Simulation summary

Within SOGGA, a neutral missing cadmium atom (VCd) in CCdTi₂ (space group P6₃/mmc, no. 194) (supercell of 32 atoms) is found to have a density of states within about 0.4 eV of the Fermi energy of 0.700 states/eV per atom. Within DFT-r2SCAN, SrLaCoH6 (space group F-43m) is found to have a density of states within about 0.4 eV of the Fermi energy of 0.047 states/eV per atom, a degree of spin polarisation around EF of 0.15 % and a largest local magnetic moment (spin contribution) of 1.465 Bohr magnetons. Si substituting for Al in Mo3Co3Al2 (space group R32) (1 in 8) was studied in N12, where its density of states within about 0.4 eV of the Fermi energy equals 0.946 states/eV per atom. Within DFT-PBEsol, CrHf₂N₄Zr (space group Pmmm, no. 47) is found to have a density of states within about 0.4 eV of the Fermi energy of 0.376 states/eV per atom, a degree of spin polarisation around EF of 7.82 %, a G_Hill of 156.2 GPa, a modulus of elasticity (Hill average) of 391.6 GPa, a largest local magnetic moment (spin contribution) of 2.279 Bohr magnetons and a Voigt-Reuss-Hill Poisson ratio ν_VRH of 0.254. Sulfur replacing nitrogen (SN) in Hf₂InN (space group R-3m, no. 166) (substitution level 1/7) was studied in rMS-RPBEl, where its density of states within about 0.4 eV of the Fermi energy equals 0.385 states/eV per atom. Al substituting for Pt in Mg4PtSi2 (space group R-3m) (1 in 4) was studied in DFT-HSE06, where its density of states within about 0.4 eV of the Fermi energy equals 0.239 states/eV per atom. Within HSE03, InNbTi₂ (space group P4/mmm, no. 123) is found to have a density of states within about 0.4 eV of the Fermi energy of 0.851 states/eV per atom. TiTaNb3C4 (space group Cm) was studied in OFR2, where its density of states within about 0.4 eV of the Fermi energy equals 0.419 states/eV per atom. Pd substituting for Si in A15 Mo3Si (space group Pm-3n) (25% Pd) was studied in HSEsol, where its density of states within about 0.4 eV of the Fermi energy equals 0.391 states/eV per atom. Within r2SCAN+SOC, aluminum replacing tin (AlSn) in Si₇Sn (space group P2₁/m, no. 11) (doped with 12.5% aluminum) is found to have a density of states within about 0.4 eV of the Fermi energy of 0.117 states/eV per atom. Neutral interstitial tantalum (Taᵢ) in AsB₂Ta₃ (space group P6₃/mmc, no. 194) (supercell of 36 atoms) was studied in DFT-PBEsol, where its density of states within about 0.4 eV of the Fermi energy equals 0.296 states/eV per atom. Within DFT-PBEsol, sulfur replacing nitrogen (SN) (site 2 of 2) in CCr₄N₃Nb₄ (space group Amm2, no. 38) (substitution level 1/6) is found to have a density of states within about 0.4 eV of the Fermi energy of 0.462 states/eV per atom.